Computed values

We ran r2SCAN meta-GGA on CuScAs2O7 (#5) and found that its elastic tensor component C44 is 35.0 GPa, its elastic tensor component C55 is 63.5 GPa, its elastic tensor component C66 is 22.8 GPa, its elastic tensor component C15 is -16.6 GPa, its elastic tensor component C25 is 19.4 GPa and its elastic tensor component C35 is 20.9 GPa.

When BeZnGe2As4 (#82) is calculated with r2SCAN meta-GGA, the elastic tensor component C11 is 121 GPa, the elastic tensor component C12 is 49.4 GPa, the elastic tensor component C13 is 49.3 GPa, the elastic tensor component C33 is 123 GPa, the elastic tensor component C44 is 63.3 GPa and the elastic tensor component C66 is 62.9 GPa.

We ran PBEsol+U on Cu3GeO4 (#31) and found that its elastic tensor component C44 is 4.5 GPa, its elastic tensor component C55 is 19.6 GPa and its elastic tensor component C66 is 34.9 GPa.

We ran r2SCAN meta-GGA on BaGaF5 (#19) and found that its elastic tensor component C44 is 24.8 GPa, its elastic tensor component C55 is 24.5 GPa and its elastic tensor component C66 is 40.3 GPa.

When ZnMnGa4Se8 (#81) is calculated with r2SCAN+rVV10 and HSE06, the elastic tensor component C11 is 63.7 GPa, the elastic tensor component C12 is 30.3 GPa, the elastic tensor component C13 is 36.6 GPa, the elastic tensor component C33 is 68.1 GPa, the elastic tensor component C44 is 36.1 GPa and the elastic tensor component C66 is 32.5 GPa.

When MgCo2F6 (#146) is calculated with r2SCAN+U and PBEsol+U, the elastic tensor component C15 is 2.5 GPa.

When CaFeSn(PO4)3 (#161) is calculated with r2SCAN+U and HSE06, the elastic tensor component C11 is 218 GPa, the elastic tensor component C12 is 99.2 GPa, the elastic tensor component C13 is 92.8 GPa, the elastic tensor component C33 is 197 GPa, the elastic tensor component C44 is 58.5 GPa and the elastic tensor component C14 is -2.7 GPa.

When SrCaZn2F8 (#82) is calculated with r2SCAN meta-GGA, the elastic tensor component C11 is 115 GPa, the elastic tensor component C12 is 62.2 GPa, the elastic tensor component C13 is 48.1 GPa, the elastic tensor component C33 is 106 GPa, the elastic tensor component C44 is 22.7 GPa and the elastic tensor component C66 is 15.6 GPa.

We ran r2SCAN meta-GGA on CaTi2SnO6 (#38) and found that its elastic tensor component C11 is 208 GPa, its elastic tensor component C12 is 101 GPa, its elastic tensor component C13 is 75.7 GPa, its elastic tensor component C22 is 226 GPa, its elastic tensor component C23 is 56.3 GPa and its elastic tensor component C33 is 85.2 GPa.

We ran r2SCAN+rVV10 and r2SCAN on CdSbP (#5) and found that its elastic tensor component C44 is 6.3 GPa, its elastic tensor component C55 is 35.1 GPa, its elastic tensor component C66 is 33.7 GPa, its elastic tensor component C15 is -6.4 GPa, its elastic tensor component C25 is 2.1 GPa and its elastic tensor component C35 is -15.6 GPa.

We ran r2SCAN meta-GGA on MgSc2SnO6 (#146) and found that its elastic tensor component C11 is 306 GPa, its elastic tensor component C12 is 141 GPa, its elastic tensor component C13 is 104 GPa, its elastic tensor component C33 is 254 GPa, its elastic tensor component C44 is 84.1 GPa and its elastic tensor component C14 is 10.8 GPa.

When AgIn5Se4S4 (P-42m) is calculated with r2SCAN+rVV10 and r2SCAN, the elastic tensor component C11 is 50.3 GPa, the elastic tensor component C12 is 35.6 GPa, the elastic tensor component C13 is 26.0 GPa, the elastic tensor component C33 is 39.9 GPa, the elastic tensor component C44 is 18.4 GPa and the elastic tensor component C66 is 28.7 GPa.

We ran r2SCAN meta-GGA on CuAl3P2Se2 (#115) and found that its elastic tensor component C11 is 147 GPa, its elastic tensor component C12 is 36.5 GPa, its elastic tensor component C13 is 62.8 GPa, its elastic tensor component C33 is 113 GPa, its elastic tensor component C44 is 49.5 GPa and its elastic tensor component C66 is 26.3 GPa.

We ran r2SCAN meta-GGA on Tm(HCO2)3 (#160) and found that its elastic tensor component C11 is 166 GPa, its elastic tensor component C12 is 89.1 GPa, its elastic tensor component C13 is 58.9 GPa, its elastic tensor component C33 is 151 GPa, its elastic tensor component C44 is 40.0 GPa and its elastic tensor component C14 is -7.6 GPa.

We ran r2SCAN+rVV10 and r2SCAN on Al2TeS2 (I41md) and found that its elastic tensor component C11 is 71.8 GPa, its elastic tensor component C12 is 11.0 GPa, its elastic tensor component C13 is 17.8 GPa, its elastic tensor component C33 is 60.4 GPa, its elastic tensor component C44 is 25.9 GPa and its elastic tensor component C66 is 17.4 GPa.

When BaCaMgSbP (Cmc21) is calculated with r2SCAN+rVV10 and r2SCAN, the elastic tensor component C44 is 17.7 GPa, the elastic tensor component C55 is 32.8 GPa and the elastic tensor component C66 is 40.5 GPa.

When ZrVSi2O7 (#5) is calculated with r2SCAN+U and HSE06, the elastic tensor component C46 is 19.9 GPa.

We ran r2SCAN+U and HSE06 on SrNiF4 (#36) and found that its elastic tensor component C44 is 15.1 GPa, its elastic tensor component C55 is 47.8 GPa and its elastic tensor component C66 is 29.5 GPa.

When TlBSe3 (#9) is calculated with r2SCAN meta-GGA, the elastic tensor component C46 is -3.0 GPa.

We ran r2SCAN meta-GGA on HgZnS2 (#33) and found that its elastic tensor component C11 is 98.2 GPa, its elastic tensor component C12 is 55.1 GPa, its elastic tensor component C13 is 44.5 GPa, its elastic tensor component C22 is 101 GPa, its elastic tensor component C23 is 46.6 GPa and its elastic tensor component C33 is 121 GPa.

When AsS2 (P21) is calculated with r2SCAN+rVV10 and r2SCAN, the elastic tensor component C44 is 11.8 GPa, the elastic tensor component C55 is 17.7 GPa, the elastic tensor component C66 is 7.1 GPa, the elastic tensor component C15 is -4.0 GPa, the elastic tensor component C25 is -1.0 GPa and the elastic tensor component C35 is 7.2 GPa.

When BaSrAs2 (P-62m) is calculated with r2SCAN+rVV10 and r2SCAN, the elastic tensor component C11 is 67.1 GPa, the elastic tensor component C12 is 29.3 GPa, the elastic tensor component C13 is 27.4 GPa, the elastic tensor component C33 is 69.6 GPa and the elastic tensor component C44 is 28.4 GPa.

We ran r2SCAN and HSE06 on Y3ReO7 (#20) and found that its elastic tensor component C44 is 94.7 GPa, its elastic tensor component C55 is 82.4 GPa and its elastic tensor component C66 is 68.7 GPa.

We ran r2SCAN meta-GGA on KGa3 (#119) and found that its elastic tensor component C11 is 90.5 GPa, its elastic tensor component C12 is 7.8 GPa, its elastic tensor component C13 is 17.2 GPa, its elastic tensor component C33 is 91.0 GPa, its elastic tensor component C44 is 26.0 GPa and its elastic tensor component C66 is 10.9 GPa.